Calculated properties

Compound & Case & Theory & Distance between the central In and the leaving N [Å] & Imag. freq. (abs. value) [cm^-1] \\
\hline
TS3 structure on the In–N cleavage pathway of In(OH)2(H2O)-NH2 (a molecular model of InN) reacting with H3PO4 in water & 3 further explicit waters, etchant at 1 mol/L, a path on which the metal first binds the new group; at this point: In-N breaks & B3LYP-D4/C-PCM & 2.899 & 164 \\